Computed values

* orthorhombic NiCu3 (Imm2): DFT-r2SCAN L* 84, CIELAB a* 0.00, b* 4, CIE 1976 a,b chroma 4
* La2Ir3PdAs4 (P-4m2): DFT-r2SCAN reflectivity for light of wavelength 450 nm 41 %, reflectivity for light of wavelength 550 nm 38 %, reflectivity for light of wavelength 633 nm 41 %, reflectivity for light of wavelength 650 nm 43 %